## Gd2Co7-type Co$_7$La$_2$
r²SCAN + spin-orbit coupling results
magnetic anisotropy field: 1.9 T

## CuNi$_8$Pd$_2$ [P$\bar{1}$]
r²SCAN + spin-orbit coupling results
magnetic anisotropy field: 1.0 T

## CoNbPt$_6$ [C2/m]
r²SCAN + spin-orbit coupling results
magnetic anisotropy field: 28 T

## CoFeGaMn [Pmmm]
r²SCAN + spin-orbit coupling results
magnetic anisotropy field: 2.9 T